With r2SCAN, we obtain for v(As)[0] (8-fold site) in Ca₂La₄As₃N₂ (I4/mmm) (33 atoms per supercell) a mean outward relaxation of the nearest neighbours around the defect of 0.045 angstrom and a largest host-atom relaxation distance of 0.067 angstrom. Calculations on a Hf₂CN(100) slab (P4/nmm) (slab thickness = 6.4 Å) with HSE03+SOC yield a density of electronic states g(E) within roughly 0.2 eV on either side of the Fermi level of 0.426 states/eV per atom. Calculations on Y2Hf2N3 (C2/m) with PBEsol yield a mean atomic volume of 14.8 A^3/atom. Calculations on a Nb₆MoCr(100) slab (I4/mmm) (slab thickness = 6.8 Å) with optPBE-vdW yield a density of electronic states g(E) within roughly 0.2 eV on either side of the Fermi level of 1.200 states/eV per atom, a spin polarization around the Fermi energy of -1.34 % and a largest on-site spin moment of 1.451 μB. Calculations on a Ti₂Ta₅(100) slab (I4/mmm) (slab thickness = 8.2 Å) with BEEF-vdW yield an electron work function of 3.88 eV. Calculations on v(Cu)[0] (next to 6 In and 3 Sc) in ScCuIn (P31m) (relative to the pure elements, supercell of 27 atoms) with PBEsol yield a formation energy E_f of 0.38 eV. Calculations on a (100) film of TiTaSi (about 11 Å thick (on the ordered crystal's own axes), with Nb for the outermost Ti) with r2SCAN yield an electron work function of 4.27 eV. With HISS, we obtain for the (110) surface of Fe5Co3Pt2 (P4/mmm) (7.7 Å film) a net spin moment of 2.24 Bohr magnetons per atom.